Task: estimate the TASK on r²SCAN geometries result for 4H-SiC (P63mc) at a substitutional V doping level of 7.6×10²⁰/cm³ (1.56% of Si lattice sites) (periodic array of neutral dopants, site beside 4 C (quasi-cubic), at the undoped r2SCAN lattice, site symmetry m, no spin-orbit coupling) (remark: not checked against measurements; another form is close in energy, and other methods may prefer it).
Answer: calculated mean energy of the third-lowest majority-spin V d level in the gap (above the valence band edge) 2.95 eV, calculated bottom of the third-lowest majority-spin V d level in the gap (above the valence band edge) 2.73 eV, calculated top of the third-lowest majority-spin V d level in the gap (above the valence band edge) 3.28 eV, filling of the third-lowest majority-spin V d level in the gap 0.0 % and share on V of the third-lowest majority-spin V d level in the gap 58 %